First-principles data

Task: estimate the CHGNet 0.3.0 (machine-learned potential) result for MnPd4Pt (space group C2/m, monoclinic) (+1% isotropic strain within the (001) plane).
Answer: average volume per atom 15.4 A^3/atom

Task: estimate the SevenNet-0+D3(BJ) (machine-learned potential) result for As2F2O6Ti (space group P-3m1, trigonal).
Answer: average volume per atom 14.7 A^3/atom